{"compound": "BiO₃Ru", "space_group": "R3c", "method": "SevenNet-l3i5 (machine-learned potential)", "volume [Å³/atom]": 12.8}
{"compound": "wurtzite CdS", "space_group": "P6₃mc", "method": "revPBE+D3(BJ)", "K0 [GPa]": 58, "experiment": "bulk modulus = 61.5 GPa"}
{"compound": "AuBiCuSn", "space_group": "P2/m", "method": "MACE-MPA-0 (machine-learned potential)", "softest optical mode frequency at q = 0 (negative if unstable) [cm^-1]": 29.78}
{"compound": "BaO₆SnSrZr", "space_group": "F-43m", "system": "-0.8% biaxial strain in the (001) plane", "method": "DFT (PBEsol)", "mass density [g/cc]": 6.380, "⟨dNN⟩ [angstrom]": 2.213, "shortest O–neighbor distance in the first coordination shell [angstrom]": 2.035, "d_max from O to its first coordination shell [angstrom]": 2.075, "strain perpendicular to the (001) plane [%]": 0.464}
{"compound": "LaMnZn₂", "space_group": "P4/mmm", "system": "spins alternating (100) planes", "method": "DFT (PBEsol)", "density of electronic states g(E) within roughly 0.4 eV on either side of the Fermi level [states/eV per atom]": 0.861, "max. atomic spin moment ms [Bohr magnetons]": 3.356, "total energy relative to the ferromagnetically initialized calculation [meV per Mn atom]": 70.44}
{"compound": "Cd₃Se₂Te₄Zn₃", "space_group": "P3m1", "system": "+3% uniaxial strain along [1-100]", "method": "DFT (PBE)", "strain energy Es [meV atom⁻¹]": 3.832, "tension-positive uniaxial stress [GPa]": 1.387}
{"compound": "orthorhombic F₂Sn", "method": "DFT (PBEsol)", "static dielectric constant": 17.4}
{"compound": "CoCuRuTa", "space_group": "Pmmm", "system": "at 7.5 GPa", "method": "MACE-MPA-0 (machine-learned potential)", "volume [Å³/atom]": 13.0}